First-principles data

BaIrF6 in R-3m, +1.5% biaxial strain in the (11-20) plane, other dimensions held by AM05+SOC (remark: doubtful: the run may have ended in a false, metastable or unconverged electronic or spin state) → computed Eg 0.00 eV
Al1 As3 Ga4 P2 in R3m, rhombohedral, -1.5% equibiaxial strain in (0001) by hybrid DFT (HSE06) → lowest ω_opt(Γ) (< 0 if imaginary) 48.33 cm⁻¹